DFT results

3C-CSi in F-43m, No. 216, Cu_i diffusion, path: the lowest for long-range travel, charge +1 by PBEsol (remark: not checked against measurements) -> migration barrier 1.69 eV, migration volume (positive if pressure raises the barrier) 1.8 Å³, slope of the migration barrier with tensile biaxial strain in the (001) plane -32 meV/%, slope of the migration barrier with tensile strain under uniaxial stress along [110] (minimum over orientations) -48 meV/%, slope of the migration barrier with tensile strain under uniaxial stress along [110] (maximum over orientations) 14 meV/%
diffusion of the pair of substitutional O and a vacancy on N sites in bulk rock-salt TiN by RPBE (remark: not checked against measurements) -> migration barrier 3.01 eV
beta-Ga2O3 in C2/m, Ti migration by the vacancy mechanism, path: the lowest for long-range travel along one line, on Ga's site, paired with a vacancy of Ga, charge -2 by HSE06 (remark: not checked against measurements) -> migration barrier 2.59 eV, migration volume (positive if pressure raises the barrier) 4.6 Å³, slope of the migration barrier with tensile biaxial strain in the (001) plane -9 meV/%, slope of the migration barrier with tensile strain under uniaxial stress along [100] 70 meV/%
AlN, Al-vacancy-assisted migration of Al-site Be, path: the lowest for long-range travel within one plane, charge -4 by PBEsol (remark: the pair may not be bound; not checked against measurements) -> migration barrier 1.95 eV
C2SiTi3 in P6_3/mmc, No. 194, Co_i diffusion by RPBE on r²SCAN geometries (remark: not checked against measurements) -> migration barrier (within the (001) plane) 0.30 eV, upper bound on the migration barrier (in all three dimensions) 5.63 eV, solution energy at the highest saddle (against bulk Co) 0.77 eV
the Si adatom on Ni/Si-terminated fluorite NiSi2(110), ideal cut by r2SCAN (remark: this method missed its lab check on pure metals' adatoms; this ideal face wouldn't be stable in equilibrium) -> migration barrier (along [-110]) 0.81 eV, migration barrier counted from the lowest metastable state on its path (along [-110]) 0.12 eV, migration barrier (across [-110]) 0.86 eV
CoSi in P213, Si vacancy by PBEsol (remark: the same calculation in r2SCAN missed its lab check on diffusion in compounds) -> migration barrier 1.02 eV, activation energy of diffusion, formation plus migration (stoichiometric crystal at 300 °C) 2.93 eV
alpha-quartz O2Si, Be_i diffusion, path: the lowest for long-range travel along one line, charge +2 by HSE06 (remark: not checked against measurements) -> migration barrier 0.55 eV, migration volume (positive if pressure raises the barrier) -5.9 Å³, slope of the migration barrier with tensile biaxial strain in the (001) plane 17 meV/%, slope of the migration barrier with tensile strain under uniaxial stress along [100] (minimum over orientations) 0 meV/%, slope of the migration barrier with tensile strain under uniaxial stress along [100] (maximum over orientations) 13 meV/%
AlN2Ti in I4_1/amd, No. 141, Cu diffusion by exchange with a vacancy, alloy with ordered site occupancy, diffusing atom at a N lattice site, forming a pair with a missing N atom by r2SCAN (remark: not checked against measurements; activation energies built on it missed their lab check) -> migration barrier (in all three dimensions) 3.70 eV, top of the highest hop in which the guest moves (above the lowest guest-vacancy pair) 1.78 eV
A-type La2O3, Ar_i diffusion, path: the lowest for long-range travel within one plane, charge 0 by r2SCAN (remark: not checked against measurements) -> migration barrier 0.90 eV
Si, Si-vacancy-assisted migration of Si-site Ga, path: the lowest for long-range travel, charge -1 by HSE06 -> migration barrier 1.34 eV
diffusion of the Co self-interstitial along the coincidence interface of Si-terminated CoSi2(111) with N-terminated wurtzite AlN(000-1), coincidence-site match of 9:13 surface cells, θ = 13.9°, AlN strain 0.7%, 0.7% by r2SCAN (remark: this method missed its lab check; an idealized interface) -> migration barrier (along [-101]) 1.73 eV, migration barrier (along [1-21]) 1.73 eV, migration barrier in the easiest direction minus the bulk's -0.96 eV, migration barrier in the easiest direction minus the bulk's, plus the segregation energy -0.76 eV
diffusion of the Ru vacancy along the Σ5 (210)[001] symmetric tilt grain boundary in CsCl-type RuAl by PBEsol (remark: not checked against measurements) -> migration barrier (along [001]) 1.49 eV, migration barrier (along [1-20]) 2.39 eV, migration barrier in the easiest direction minus the bulk's -0.70 eV, migration barrier in the easiest direction minus the bulk's, plus the segregation energy -1.27 eV
Cu in Fm-3m, Si migration by the vacancy mechanism, on Cu's site, paired with a vacancy of Cu by optB86b-vdW on r²SCAN geometries (remark: not checked against measurements) -> migration barrier (in all three dimensions) 0.63 eV, top of the highest hop in which the guest moves (above the lowest guest-vacancy pair) 0.63 eV, solute-vacancy binding energy (positive if they attract) 0.13 eV
WSi2 in I4/mmm, Ni migration by the vacancy mechanism, on Si's site, paired with a vacancy of Si by RPBE on r²SCAN geometries (remark: not checked against measurements; a lower, disordered structure isn't counted; activation energies built on it missed their lab check) -> migration barrier (within the (001) plane) 0.47 eV, upper bound on the migration barrier (in all three dimensions) 2.16 eV, top of the highest hop in which the guest moves (above the lowest guest-vacancy pair) 0.47 eV
Ag, F_i diffusion, path: the lowest for long-range travel by PBEsol -> migration barrier 0.30 eV
theta-Al2O3, O-vacancy-assisted migration of O-site N, path: the lowest for long-range travel along one line, charge +1 by PBEsol (remark: not checked against measurements) -> migration barrier 2.73 eV
the Ti adatom on Si/Ti-terminated C49 TiSi2(001), ideal cut by PBEsol (remark: the same calculation in r2SCAN missed its lab check on pure metals' adatoms; its lowest form is Ti on Si's site plus Si adatom; a lower path may exist; uses lower magnetic states in which it wasn't relaxed; this ideal face wouldn't be stable in equilibrium) -> migration barrier (across [100]) 2.49 eV, activation energy of diffusion, formation plus migration (across [100], stoichiometric crystal at 300 °C) 4.12 eV, saddle-point energy relative to the unreconstructed defect (across [100]) 1.94 eV
LuSi in Cmcm, No. 63, V_Lu–V_Si complex by PBEsol (remark: the same calculation in r2SCAN missed its lab check on diffusion in compounds) -> migration barrier (along c) 1.24 eV, activation energy of diffusion, formation plus migration (along c, stoichiometric crystal at 300 °C) 5.01 eV
O4SiZr in I4_1/amd, No. 141, B_i diffusion, path: the lowest for long-range travel along one line, charge +3 by HSE06 (remark: not checked against measurements) -> migration barrier 0.57 eV, migration volume (positive if pressure raises the barrier) 1.8 Å³, slope of the migration barrier with tensile biaxial strain in the (001) plane -57 meV/%, slope of the migration barrier with tensile strain under uniaxial stress along [100] (minimum over orientations) -39 meV/%, slope of the migration barrier with tensile strain under uniaxial stress along [100] (maximum over orientations) -16 meV/%
hcp Co in P6_3/mmc, No. 194, Co-vacancy-assisted migration of Co-site Mn, path: the lowest for long-range travel by PBEsol (remark: a doubtful electronic state) -> migration barrier 1.33 eV
diffusion of the O vacancy in bulk monoclinic ZrO2, charge +2 by DD-PBE0 (remark: not checked against measurements; no finite-size charge correction) -> migration barrier 0.74 eV
CaSi2 in R-3m, No. 166, Si vacancy (V_Si) by r2SCAN (remark: this method missed its lab check on diffusion in compounds) -> migration barrier (in the basal plane) 0.36 eV, activation energy of diffusion, formation plus migration (in the basal plane, stoichiometric crystal at 300 °C) 1.35 eV
Al adatom on the terminating Al layer of C2/m-phase CuAl(11-1), outermost atoms shifted to the lowest minimum found at (1×1) periodicity, cell choice β = 125° by PBEsol (remark: the same calculation in r2SCAN missed its lab check on pure metals' adatoms; a lower path may exist; another, rearranged cut of this plane is lower; this form of the face wouldn't be stable in equilibrium) -> migration barrier (across [1-10]) 0.91 eV